DFT results

Crystal  Case  Functional  Remark  0 K thermochemical limit for the reaction [eV]
the gas-phase dissociative electron attachment e⁻ + SnMe3Et → SnMe3⁻ + C2H5  -  PBE0-D3(BJ)//ωB97X-D3(BJ)  not checked against measurements  1.20
Rh(PF3)4⁻ + H dissociation channel of electron attachment to an isolated RhH(PF3)4 molecule  -  B2GP-PLYP-D3(BJ)//ωB97X-D3(BJ)  not checked against measurements  -0.94
loss of Cl⁻ from RhHCl on gas-phase electron attachment to leave neutral RhH  -  PBE0-D3(BJ)//ωB97X-D3(BJ)  not checked against measurements  -0.35
gas-phase dissociative electron attachment e⁻ + CH2=C=O → CHCO + H⁻  parent molecule: ketene  r²SCAN-D4//ωB97X-D3(BJ)  not checked against measurements  3.62
the gas-phase dissociative electron attachment e⁻ + SF4 → SF3 + F⁻  -  PBE0-D3(BJ)//ωB97X-D3(BJ)  not checked against measurements  0.66
gas-phase EI fragmentation pathway BH(CO) + e⁻ → B(CO) + H⁺ + 2e⁻  -  r²SCAN-D4//ωB97X-D3(BJ)  not checked against measurements  17.82
Zr(O)H⁻ + H dissociation channel of electron attachment to an isolated Zr(O)H2 molecule  -  CCSD(T)//ωB97X-D3(BJ)  not checked against measurements; some of this molecule's thresholds have a large triples correction; spin-contaminated  1.61
GeCl3⁻ + I dissociation channel of electron attachment to an isolated GeCl3I molecule  -  ωB97M-V//ωB97X-D3(BJ)  not checked against measurements  -1.45
process e⁻ + RhCl(OH) → RhCl⁻ + OH (DEA, gas phase)  -  B2GP-PLYP-D3(BJ)//ωB97X-D3(BJ)  not checked against measurements  1.53
the gas-phase dissociative electron attachment e⁻ + Ru(CO)3(NMe3) → Ru(CO)3⁻ + NMe3  -  r²SCAN-D4//ωB97X-D3(BJ)  not checked against measurements  -0.35
gas-phase dissociative ionization e⁻ + SiCl3(dmp) → SiCl3 + dmp⁺ (rearranged) + 2 e⁻  dmp: 3-dimethylaminopropyl  B2GP-PLYP-D3(BJ)//ωB97X-D3(BJ)  not checked against measurements  8.82
gas-phase dissociative electron attachment e⁻ + PhCOOH → C7H5O2⁻ (SMILES [O]C(=O)c1ccccc1) + H  parent molecule: benzoic acid  r²SCAN-D4//ωB97X-D3(BJ)  not checked against measurements  1.05